{"compound": "K3Rb3H4Br2", "space_group": "C2, No. 5", "method": "BLYP+D3", "remark": "doubtful", "directionally averaged hole effective mass (harmonic mean) [m₀]": 3.229}
{"compound": "scandium titanium tantalum oxide (ScTiTaO6)", "space_group": "P-31c, No. 163", "method": "PBEsol", "directionally averaged hole effective mass (harmonic mean) [m₀]": 1.113, "shear modulus (VRH average) [GPa]": 91.52, "Young's modulus E in the Hill approximation [GPa]": 235.4, "stiffness matrix element C11 [GPa]": 360.2, "stiffness matrix element C12 [GPa]": 162.9}
{"compound": "hexagonal LiO", "method": "PBEsol", "directionally averaged hole effective mass (harmonic mean) [m₀]": 2.781, "median ħω of optical transitions [eV]": 9.274}
{"compound": "HoSb2O4Cl", "space_group": "P4/mmm", "method": "PBEsol", "remark": "doubtful", "directionally averaged hole effective mass (harmonic mean) [m₀]": 2.186}
{"compound": "Pb5CdSe3Te3", "space_group": "P3m1", "method": "PBEsol", "directionally averaged hole effective mass (harmonic mean) [m₀]": 0.198}
{"compound": "SnGe2Si3N8", "space_group": "Cc, No. 9", "method": "LAK", "remark": "doubtful", "directionally averaged hole effective mass (harmonic mean) [m₀]": 1.427}
{"compound": "SnCl2F", "space_group": "I4/mmm, No. 139", "system": "P = 2 GPa", "method": "PBEsol+D3(BJ)", "directionally averaged hole effective mass (harmonic mean) [m₀]": 0.433}
{"compound": "rubidium barium chloride (RbBaCl3)", "space_group": "P4/mbm, No. 127", "method": "PBEsol", "remark": "doubtful: two programs disagree under PBEsol", "directionally averaged hole effective mass (harmonic mean) [m₀]": 2.324}
{"compound": "C6H4F8N2O6", "space_group": "P-1", "system": "at 1 GPa", "method": "LDA", "remark": "doubtful", "directionally averaged hole effective mass (harmonic mean) [m₀]": 7.172}
{"compound": "Rb2CaSe2O8", "space_group": "R-3m, No. 166", "system": "under biaxial strain of -2.25% in the (0001) plane", "method": "GLLB-SC", "directionally averaged hole effective mass (harmonic mean) [m₀]": 5.094}
{"compound": "Na2SiMoN4", "space_group": "I-4", "system": "+3% biaxial strain in the (001) plane", "method": "vdW-DF-C09", "directionally averaged hole effective mass (harmonic mean) [m₀]": 1.611, "strain energy [meV per atom]": 7.910, "mean in-plane stress (negative in compression) [GPa]": 3.135}
{"compound": "Si2H7NS", "space_group": "Cc, No. 9", "system": "under biaxial strain of +1.5% in the (001) plane", "method": "HSE06", "remark": "doubtful", "directionally averaged hole effective mass (harmonic mean) [m₀]": 1.796}
{"compound": "KBa2O6I", "space_group": "R-3, No. 148", "method": "PBEsol", "directionally averaged hole effective mass (harmonic mean) [m₀]": 2.276, "median ħω of optical transitions [eV]": 8.934}
{"compound": "calcium carbide (CaC2)", "space_group": "I4/mmm, No. 139", "system": "under biaxial strain of -3.6% in the (110) plane", "method": "PBEsol", "directionally averaged hole effective mass (harmonic mean) [m₀]": 1.725, "strain energy [meV per atom]": 28.07, "mean in-plane stress (negative in compression) [GPa]": -8.754}
{"compound": "scandium gallium nitride (Sc5Ga3N8)", "space_group": "Cmmm, No. 65", "method": "mBEEF", "directionally averaged hole effective mass (harmonic mean) [m₀]": 0.365}
{"compound": "strontium silver selenide (SrAg2Se2)", "space_group": "C2/c, No. 15", "method": "r²SCAN", "directionally averaged hole effective mass (harmonic mean) [m₀]": 0.678}
{"compound": "tin platinum sulfide (SnPtS4)", "space_group": "P3m1, No. 156", "system": "under biaxial strain of -3% in the (0001) plane", "method": "rev-vdW-DF2", "directionally averaged hole effective mass (harmonic mean) [m₀]": 1.409, "strain energy [meV per atom]": 22.27, "mean in-plane stress (negative in compression) [GPa]": -5.716}
{"compound": "C2H6N10O2", "space_group": "P-1", "system": "-1% biaxial strain in the (001) plane", "method": "TASK", "remark": "doubtful", "directionally averaged hole effective mass (harmonic mean) [m₀]": 5.476}
{"compound": "potassium indium iodide (KIn3I4)", "space_group": "Cmmm, No. 65", "method": "r²SCAN-L", "remark": "doubtful", "directionally averaged hole effective mass (harmonic mean) [m₀]": 0.302}
{"compound": "ZnSc3AsTe4", "space_group": "P1, No. 1", "method": "r²SCAN", "remark": "doubtful", "directionally averaged hole effective mass (harmonic mean) [m₀]": 2.339}
{"compound": "lanthanum scandium oxide (LaSc3O6)", "space_group": "Imm2, No. 44", "system": "under biaxial strain of +1% in the (010) plane", "method": "PBEsol", "directionally averaged hole effective mass (harmonic mean) [m₀]": 1.078, "strain energy [meV per atom]": 2.330, "mean in-plane stress (negative in compression) [GPa]": 3.248}
{"compound": "kyanite (Al2SiO5)", "system": "-2.4% [100] uniaxial strain, lateral dimensions fixed", "method": "PBEsol", "directionally averaged hole effective mass (harmonic mean) [m₀]": 2.520, "strain energy [meV per atom]": 6.671, "σ_uniaxial (tensile > 0) [GPa]": -9.390}
{"compound": "wurtzite AlN", "method": "HLE17", "directionally averaged hole effective mass (harmonic mean) [m₀]": 0.750}
{"compound": "K7In5Sb4O16", "space_group": "P2, No. 3", "method": "HSE06", "remark": "doubtful", "directionally averaged hole effective mass (harmonic mean) [m₀]": 1.025}
{"compound": "C6H8Cl2N2Pd", "space_group": "P2/c, No. 13", "system": "under biaxial strain of +2% in the (010) plane", "method": "BEEF-vdW", "directionally averaged hole effective mass (harmonic mean) [m₀]": 1.273}
{"compound": "cesium rubidium potassium chloride (CsRbK2Cl4)", "space_group": "P2/m, No. 10", "method": "WC", "remark": "doubtful", "directionally averaged hole effective mass (harmonic mean) [m₀]": 1.792}
{"compound": "yttrium scandium titanium oxide (Y2ScTiO6)", "space_group": "R-3, No. 148", "method": "r²SCAN", "remark": "doubtful", "directionally averaged hole effective mass (harmonic mean) [m₀]": 4.281}
{"compound": "delafossite LaCuO2", "system": "under biaxial strain of +3% in the (11-20) plane", "method": "vdW-DF", "remark": "doubtful", "directionally averaged hole effective mass (harmonic mean) [m₀]": 2.794}
{"compound": "In4AlP4As", "space_group": "R3m", "system": "+2% biaxial strain in the (11-20) plane", "method": "r²SCAN+rVV10", "directionally averaged hole effective mass (harmonic mean) [m₀]": 0.177}
{"compound": "α-Li3N", "system": "under biaxial strain of -2.4% in the (0001) plane", "method": "TASK", "directionally averaged hole effective mass (harmonic mean) [m₀]": 1.154}
{"compound": "Al3GaO4", "space_group": "C2", "system": "+2% biaxial strain in the (001) plane, other dimensions held", "method": "r²SCAN", "remark": "doubtful", "directionally averaged hole effective mass (harmonic mean) [m₀]": 1.364}
{"compound": "Li2TeI6", "space_group": "R-3, No. 148", "method": "TASK", "directionally averaged hole effective mass (harmonic mean) [m₀]": 1.703}